Simulation summary

According to r2SCAN+rVV10, α-cristobalite SiO2(101) with 4.9 single silanols per nm², after adsorbing 3.7 HCl per nm² (1.63 nm² cell) has a mean Bader charge before the modification (surface Si bonded to 1 Cl of the added atoms) of 3.35 e, a mean Bader charge after the modification (surface Si bonded to 1 Cl of the added atoms) of 3.29 e, a mean length of the intact back bonds to O before the modification (surface Si bonded to 1 Cl of the added atoms) of 1.617 Å and a mean length of the intact back bonds to O after the modification (surface Si bonded to 1 Cl of the added atoms) of 1.611 Å. According to TASK on r2SCAN geometries, 3C-SiC (F-43m) with Ga on 3.7% of the C sites (1.8×10²¹ cm⁻³) (periodic array of neutral dopants, at the undoped r2SCAN lattice, no spin-orbit coupling) (remark: not checked against measurements; the valence band edge is ill-defined) has a computed mean energy of the majority-spin Ga p level in the gap (above the valence band edge) of 0.88 eV, a computed bottom of the majority-spin Ga p level in the gap (above the valence band edge) of -0.080 eV, a computed top of the majority-spin Ga p level in the gap (above the valence band edge) of 1.52 eV, a filling of the majority-spin Ga p level in the gap of 98 % and a share on Ga of the majority-spin Ga p level in the gap of 32 %. At the PBE0-D3(BJ)//ωB97X-D3(BJ) level, the electron-induced dipolar dissociation of gaseous HfO(OH)2 into O⁻ and Hf(OH)2⁺ (remark: not checked against measurements) shows a thermochemical threshold energy at 0 K of 11.91 eV. According to HSE06 on r2SCAN geometries, an In atom (bonded to 5 O; to 4 O without the defect; 2.84 Å from the defect) at interstitial H (charge -1; as a hydroxyl; nearest metals Zn at 2.6 Å, In at 2.7 Å, In at 2.7 Å, In at 2.8 Å and Zn at 3.0 Å) in In-Ga-Zn oxide (amorphous, 2:1:2 metal atomic ratio) (remark: such values missed their lab check, which had only other elements; a learned potential made the glass; metals trap two of the electrons, and in HSE06 such forms are almost never as stable as charge +1; includes a lasting rearrangement of the glass) has a quadrupole coupling C_Q of ¹¹⁵In of 139 MHz. According to HSE06 on r2SCAN geometries, a Ga atom (bonded to 4 O; 3.82 Å from the defect) at an O vacancy (charge +2; the missing O was bonded to 2 Ga and 1 Zn; nearest metals Zn at 1.9 Å, Ga at 2.1 Å, Ga at 2.7 Å, In at 3.6 Å and Ga at 3.8 Å) in amorphous InGaZnO4 (remark: such values missed their lab check; a learned potential made the glass; includes a lasting rearrangement of the glass) has a quadrupole coupling C_Q of ⁷¹Ga of -15.1 MHz. According to HSE06 ΔSCF on r2SCAN+rVV10 geometries, a C atom (bonded to 3 H and Al, and to Al of the surface; one of 3 alike) of intact adsorbed AlMe3 on Al2O3(0001) (α phase, clean surface) (surface concentration Γ = 0.73 nm⁻²) (remark: not checked against measurements; at best metastable, as a reacted form is lower) has a core-level C 1s binding-energy shift (relative to C bonded to 3 H and Al in gaseous AlMe3) of 0.12 eV. At the ωB97M-V//ωB97X-D3(BJ) level, gaseous C4F10 (name: decafluorobutane) shows an adiabatic ionization energy of 12.02 eV. According to RPBE//PBE0-D3(BJ), the gas-phase reaction C2H4 → CH2CH + H has a reaction enthalpy at 298 K of 434.2 kJ/mol. At the scalar-relativistic PBE0 level, an isolated Ni⁰–Kr⁰ atom pair (lowest electronic state obtained, classical binary collision, repulsive part of the potential only, energy in the centre-of-mass frame) (remark: not checked against measurements) shows a momentum-transfer cross section (at 100 eV) of 3.68 Å², a momentum-transfer cross section (at 300 eV) of 2.34 Å², a momentum-transfer cross section (at 1000 eV) of 1.32 Å² and a momentum-transfer cross section (at 3000 eV) of 0.677 Å². At the DFT-r2SCAN level, Ga on C's site in 3C-SiC (F-43m) shows a distance from the Ga atom to its nearest neighbour, Si (charge 0) of 2.15 Å, a displacement of the Ga atom from the lattice site (charge 0) of 0.06 Å, a distance from the Ga atom to its nearest neighbour, Si (charge -1) of 2.14 Å and a displacement of the Ga atom from the lattice site (charge -1) of 0.00 Å. According to r2SCAN+rVV10, the reaction Si-O + H2O → Si-OH + H-O of one molecule with one Si-O bond in a-SiOCN (11 at.% H, Si40O40N18C10H14 supercell) (one 1.65 Å bond screened for a low transition-state energy, first shell of attacked Si: 2 O and 2 N, of leaving O: 2 Si at 134° from the bond, results at the product geometry) (remark: the glass is a bond-switching model) has a distance from the attacked Si to the leaving O of 2.66 Å, a distance from the attacked Si to the molecule's O of 1.65 Å, a distance from the molecule's O to the transferred H of 3.17 Å and a distance from the leaving O to the transferred H of 0.97 Å. According to PBEsol on r2SCAN+rVV10 geometries, the 180° DW on (10-10) in wurtzite-type Al0.667Ca0.167Si0.167N (zigzag inversion domain wall IDB*, one random distribution of the alloying elements, 216 sites in the model) (remark: not checked against measurements; a lower form on the path isn't counted) has a wall energy of 150 mJ/m² and a mean barrier for the wall to move one step, held flat of 465 mJ/m². At the optB88-vdW//rev-vdW-DF2 level, the elementary step CH3C(C)CH* + * → CH3C(C)C* + H* on Ru(10-15) (remark: the same calculation in rev-vdW-DF2 missed its lab check) shows an activation barrier from the adsorbed reactant of 1.34 eV. At the r2SCAN+rVV10 level, single Ca atom on freestanding 1H-WSe2 monolayer with an Se divacancy formed by removing the top and bottom Se atoms of one column (adsorption geometry, 79-atom sheet under periodic boundary conditions) shows a highest filled level relative to the vacuum (on the atom's side) of -4.19 eV and a lowest empty level relative to the vacuum (on the atom's side) of -3.39 eV. According to transition-state theory on optB88-vdW//r2SCAN+rVV10, the reaction N-H* + MoO2Cl2 → N-MoO2Cl* + HCl on NH2/NH3-terminated AlN(0001), with NH2 on 3/4 and NH3 on 1/4 of the topmost Al atoms (A = 1.00 nm², P = 10 Pa) (remark: r2SCAN+rVV10 missed its lab check on sticking probabilities; a higher saddle may lie on the way; a lower path may exist; includes a surface proton's move; other bonds change too; the adsorbed by-product has given its proton to another atom; the polar slab has an unscreened field; the saddle may be that of another motion) has a log10 of the net rate per site in s⁻¹, ignoring competing reactions (150 °C) of -1.7, a log10 of the net rate per site in s⁻¹, ignoring competing reactions (250 °C) of -1.7, a log10 of the net rate per site in s⁻¹, ignoring competing reactions (350 °C) of -1.8 and a log10 of the net rate per site in s⁻¹, ignoring competing reactions (450 °C) of -1.8. At the ωB97X-D3(BJ) level, gaseous SeEtF (name: ethylfluoroselenium) shows a Se-C distance (center to ligand) of 1.927 Å, a Se-F distance of 1.766 Å and a C-Se-F angle of 96 degrees. According to DFT-r2SCAN, S at the symmetric Σ11 (113)[1-10] tilt GB in face-centered cubic Cu (sitting substitutionally on Cu positions, solute excess counted as 1.18 solute atoms per nm²) has a shortest S-Cu distance of 2.38 Å, a Bader charge of the S solute of -0.76 e and an expansion normal to the boundary, relative to the clean one of 0.03 Å. At the r2SCAN+rVV10 level, polar orthorhombic (Pca21) Hf0.5Zr0.5O2 with Y on 12.5% of the cation sites and compensating vacancies on 3.12% of the O sites ((001) film at 0% biaxial strain, one quasi-random Hf14Zr14Y4O62 cell, single domain, axis 1 the long one and 3 along the polarization as counted from fluorite) (remark: not checked against measurements) shows an elastic constant C11 of 339 GPa, an elastic constant C22 of 381 GPa, an elastic constant C33 of 386 GPa, an elastic constant C23 of 133 GPa, an elastic constant C13 of 117 GPa and an elastic constant C12 of 146 GPa. At the DFT-r2SCAN level, a Zn atom (bonded to 4 O; 2.23 Å from the defect) at interstitial H (charge +1; as a hydroxyl; nearest metals Zn at 2.2 Å, Zn at 2.3 Å, Zn at 2.4 Å, In at 2.8 Å and In at 2.9 Å) in In-Ga-Zn oxide (amorphous, 5:1:6 metal atomic ratio) (remark: not checked against measurements; a learned potential made the glass; without the cell's charged background, about 0.2 eV higher per unit of positive charge; with the core hole its sign may differ) shows an initial-state Zn 1s binding-energy shift (relative to its element's mean in the defect-free film) of 0.05 eV and an initial-state Zn 1s binding-energy shift (relative to the same atom without the defect) of 0.24 eV. According to transition-state theory on optB88-vdW//r2SCAN+rVV10, the reaction [C2H3O2]* + MoCl5 → Cl* + [C2H3O2]MoCl4* at a full inhibitor layer of acetic acid (bound by AcOH → C2H3O2* + ½ H2; 7.4 per nm²) on bare W(110) (1.48 nm² cell, gas at 10 Pa) (remark: not checked against measurements; each molecule is taken to wait as the bound ion; the adsorbed precursor is ionized, so this holds only at about one per cell; with estimated vibrations) has a Arrhenius activation energy of the reaction from the adsorbed state (400 °C) of 2.94 eV, a log10 of the rate constant of the reaction from the adsorbed state in s⁻¹ (400 °C) of -10.6 and a log10 of the forward rate per site in s⁻¹, ignoring the reverse reaction (400 °C) of -11.9. According to HISS, N_O in amorphous In-Ga-Zn-O (In:Ga:Zn = 1:4:1) (O site, d(Ga–O) = 1.80, 1.81, 2.03 Å in the defect-free cell) (remark: a learned potential made the glass; not checked against measurements, and a related check on crystals missed; one site in one model; includes a lasting rearrangement of the glass) has a transition level below conduction band (+1/-1) of 0.93 eV and a transition level above valence band (+1/-1) of 2.82 eV. At the harmonic transition-state theory on r2SCAN+rVV10//rev-vdW-DF2 level, the reaction RuF2* → RuF* + F* on Ru/Si-terminated CsCl-type RuSi(110) (remark: the same calculation in rev-vdW-DF2 missed its lab check on barriers) shows a log10 of the forward rate constant in s⁻¹ (200 °C) of 7.5, a log10 of the forward rate constant in s⁻¹ (300 °C) of 8.6, a log10 of the forward rate constant in s⁻¹ (400 °C) of 9.3 and a log10 of the backward rate constant in s⁻¹ (300 °C, per site at unit coverages) of 2.4. At the ωB97M-V//ωB97X-D3(BJ) level, the breakup of the free negative ion InCl2(OSiH3)⁻ into InCl(OSiH3)⁻ and Cl fragments (remark: not checked against measurements) shows a dissociation energy at 0 K of 2.79 eV. According to DFT-r2SCAN, an O vacancy holding two H (charge +1; as H2; the missing O was bonded to 1 In and 2 Ga; nearest metals Ga at 1.9 Å, Ga at 2.2 Å, In at 2.4 Å, Ga at 3.3 Å and Ga at 3.6 Å) in a-InGaO (In:Ga = 1:5) (remark: not checked against measurements; a learned potential made the glass; this form is never the stable one in HSE06) has a standard deviation of the whole ESR pattern from In, Ga and H hyperfine splittings of 61.8 mT, a standard deviation of the whole ESR pattern from In, Ga and H hyperfine splittings (without the nucleus that adds most) of 31.7 mT and a participation ratio of the spin (as a share of a cell of about 180 atoms) of 0.045.